Calculated properties

Calculations on wurtz-stannite AgCd<sub>2</sub>GaS<sub>4</sub> with BSE on r2SCAN yield a linear dichroism in S K-edge XAS of 0.09 Mb and a redshift of the first sulfur K-edge peak from the conduction band onset by the Bethe-Salpeter equation of -1.0 eV.
Calculations on the (110) surface plane of monoclinic CaGa<sub>2</sub>As<sub>2</sub> (calcium gallium arsenide) (P2/m) with r2SCAN meta-GGA yield a surface energy σ of 0.7 J/m².
With HSE06 hybrid DFT, we obtain for MgSiO3 (Pm-3m) a theoretical band gap E<sub>g</sub> of 4.4 eV. When MgSiO3 (enstatite, Pbca) is measured, the band gap is 8.8 eV (300 K, normal-incidence specular reflectance).
Calculations on rhombohedral Na<sub>5</sub>Sn<sub>2</sub> intermetallic (R-3m) with r2SCAN+rVV10 yield a net magnetic moment μ of 0.0 μ_B/atom.